Compound & Symmetry & Functional & Net moment [μB per atom] \\
\hline
manganese monoxide & P4$_2$/mnm & r2SCAN+U & 0.00 \\